{"formula": "a-InGaZnO₄ at a low density of 5.53 g/cm³", "case": "O atom (bonded to 1 Ga and 2 Zn at 1.83 to 1.90 Å), no defects, quench #4", "xc": "DFT (r2SCAN)", "remark": "such values missed their lab check; a learned potential made the glass", "oxygen-17 quadrupolar coupling C_Q [MHz]": 5.38, "electric field gradient asymmetry parameter": 0.34}